Computed values

According to PBEsol on HSE06 geometries, C on Al's site next to a vacancy of Al in alpha-Al2O3 (space group R-3c) (charge 0, spin 1, about C1 symmetry, nucleus: O with 3 Al at 1.87 to 1.94 Å, 9.36 Å from the atom with the most spin) (remark: the ground state is unsure) has a ¹⁷O isotropic hyperfine coupling constant of -12.3 MHz, an anisotropic ¹⁷O hyperfine coupling constant b (A∥ = a + 2b) of -41.7 MHz, a nuclear quadrupole coupling constant of ¹⁷O of -7.72 MHz and a Voronoi spin population of the atom of 0.544 electrons.
According to PBEsol on HSE06 geometries, the W_Hf-La_Hf complex in monoclinic HfO2 (charge 0, spin 1/2, about C1 symmetry, nucleus: O with 3 Hf at 2.09 to 2.39 Å, 1 W at 2.17 Å and 1 O at 2.32 Å, 2.17 Å from the atom with the most spin) has a ¹⁷O isotropic hyperfine coupling constant of -0.07 MHz, an anisotropic ¹⁷O hyperfine coupling constant b (A∥ = a + 2b) of -3.01 MHz and a Voronoi spin population of the atom of 0.028 electrons.
According to PBEsol on HSE06 geometries, the Sc_Zr-Cl_O complex in monoclinic ZrO2 (charge +1, spin 1/2, on the O site with 3 Zr at a mean 2.09 Å, about C1 symmetry, nucleus: O with 3 Zr at 2.04 to 2.17 Å, 2.65 Å from the atom with the most spin) (remark: this charge is never the stable one) has a ¹⁷O isotropic hyperfine coupling constant of -6.37 MHz, an anisotropic ¹⁷O hyperfine coupling constant b (A∥ = a + 2b) of -13.0 MHz, a nuclear quadrupole coupling constant of ¹⁷O of -1.26 MHz and a Voronoi spin population of the atom of 0.083 electrons.
According to HSE06, the N_O-Ga_Hf complex in ZrHfO4 (space group Pc) (polar orthorhombic phase, Hf and Zr in alternate (001) planes, charge -1, spin 1/2, on the O site with 2 Hf and 1 Zr at a mean 2.11 Å, about C1 symmetry, nucleus: O with 2 Zr at 2.05 to 2.15 Å and 1 Hf at 2.13 Å, 2.86 Å from the atom with the most spin) (remark: this charge is never the stable one) has a ¹⁷O isotropic hyperfine coupling constant of -8.40 MHz, an anisotropic ¹⁷O hyperfine coupling constant b (A∥ = a + 2b) of -3.60 MHz, a nuclear quadrupole coupling constant of ¹⁷O of 1.84 MHz, a η of 0.80, a Voronoi spin population of the atom of 0.020 electrons and a spin-up minus spin-down s occupation in the atom's PAW sphere of 0.001 electrons.
At the DD-PBE0 on HSE06 geometries level, the H_i-Ga_Mg complex in MgO (charge +1, spin 1/2, about C4v symmetry, nucleus: O with 1 H at 1.03 Å and 5 Mg at 1.93 to 2.18 Å, 1.03 Å from the atom with the most spin) (remark: this charge is never the stable one) shows a ¹⁷O isotropic hyperfine coupling constant of -175 MHz, an anisotropic ¹⁷O hyperfine coupling constant b (A∥ = a + 2b) of -29.6 MHz, a nuclear quadrupole coupling constant of ¹⁷O of -4.99 MHz and a Voronoi spin population of the atom of 0.162 electrons.
At the r2SCAN on HSE06 geometries level, Ru_Sn in tetragonal rutile SnO2 (charge 0, spin 1, about D2h symmetry, nucleus: O with 1 Ru at 2.01 Å and 2 Sn at 2.07 Å, 2.01 Å from the atom with the most spin, mean of 4 alike) (remark: in a test radical the isotropic part was over 25% off the all-electron value) shows a ¹⁷O isotropic hyperfine coupling constant of -4.40 MHz and an anisotropic ¹⁷O hyperfine coupling constant b (A∥ = a + 2b) of -6.18 MHz.
At the HSE06 level, the S_O-Hf_Si complex in alpha-quartz SiO2 (space group P3221) (charge +3, spin 1/2, about C1 symmetry, nucleus: O with 2 Si at 1.62 to 1.63 Å, 2.78 Å from the atom with the most spin) shows a ¹⁷O isotropic hyperfine coupling constant of -18.4 MHz, an anisotropic ¹⁷O hyperfine coupling constant b (A∥ = a + 2b) of -5.77 MHz, a nuclear quadrupole coupling constant of ¹⁷O of -5.30 MHz, a η of 0.27, a Voronoi spin population of the atom of 0.038 electrons and a spin-up minus spin-down s occupation in the atom's PAW sphere of 0.002 electrons.
According to r2SCAN on HSE06 geometries, the Y_Zr-N_O complex in ZrSiO4 (space group I41/amd) (charge 0, spin 1, about Cs symmetry, nucleus: O with 1 Si at 1.63 Å and 2 Zr at 2.15 to 2.30 Å, 2.6 Å from the atom with the most spin, mean of 2 alike) (remark: in a test radical the isotropic part was over 25% off the all-electron value) has a ¹⁷O isotropic hyperfine coupling constant of -9.97 MHz and an anisotropic ¹⁷O hyperfine coupling constant b (A∥ = a + 2b) of -6.51 MHz.
At the r2SCAN on HSE06 geometries level, the Zn_Ga-Mg_Ga complex in monoclinic Ga2O3 (charge -1, spin 1/2, on the Ga site with 4 O at a mean 1.84 Å and the Ga site with 6 O at a mean 2.00 Å, about C1 symmetry, nucleus: O with 3 Ga at 1.86 to 1.99 Å, 2.53 Å from the atom with the most spin) (remark: in a test radical the isotropic part was over 25% off the all-electron value) shows a ¹⁷O isotropic hyperfine coupling constant of -34.7 MHz and an anisotropic ¹⁷O hyperfine coupling constant b (A∥ = a + 2b) of -25.3 MHz.
At the r2SCAN on HSE06 geometries level, Al on Ge's site next to Al on Ge's site in rutile GeO2 (space group P42/mnm) (charge 0, spin 1, about Cs symmetry, nucleus: O with 2 Ge at 1.88 Å and 1 Al at 1.89 Å, 2.65 Å from the atom with the most spin, mean of 2 alike) (remark: in a test radical the isotropic part was over 25% off the all-electron value) shows a ¹⁷O isotropic hyperfine coupling constant of -4.08 MHz and an anisotropic ¹⁷O hyperfine coupling constant b (A∥ = a + 2b) of -3.89 MHz.
According to DD-PBE0 on HSE06 geometries, Cl_O in cubic Y2O3 (space group Ia-3) (charge 0, spin 1/2, about C1 symmetry, nucleus: O with 4 Y at 2.22 to 2.30 Å, 4.24 Å from the atom with the most spin) has a ¹⁷O isotropic hyperfine coupling constant of -11.2 MHz, an anisotropic ¹⁷O hyperfine coupling constant b (A∥ = a + 2b) of -2.19 MHz, a nuclear quadrupole coupling constant of ¹⁷O of -0.66 MHz and a Voronoi spin population of the atom of 0.043 electrons.
At the HSE06 level, Cu on Zn's site next to S on O's site in wurtzite ZnO (space group P63mc) (charge +1, spin 1, about Cs symmetry, nucleus: O with 1 Cu at 1.90 Å and 3 Zn at 2.02 to 2.03 Å, 1.9 Å from the atom with the most spin) shows a ¹⁷O isotropic hyperfine coupling constant of -26.7 MHz, an anisotropic ¹⁷O hyperfine coupling constant b (A∥ = a + 2b) of -19.1 MHz, a nuclear quadrupole coupling constant of ¹⁷O of -4.56 MHz, a η of 0.12, a Voronoi spin population of the atom of 0.245 electrons and a spin-up minus spin-down s occupation in the atom's PAW sphere of 0.008 electrons.
According to DD-PBE0 on HSE06 geometries, Ga on Ti's site next to interstitial H in rutile TiO2 (space group P42/mnm) (charge -1, spin 1/2, about C1 symmetry, nucleus: O with 3 Ti at 1.86 to 2.04 Å, 2.04 Å from the atom with the most spin) has a ¹⁷O isotropic hyperfine coupling constant of 5.20 MHz, an anisotropic ¹⁷O hyperfine coupling constant b (A∥ = a + 2b) of -2.52 MHz and a Voronoi spin population of the atom of 0.013 electrons.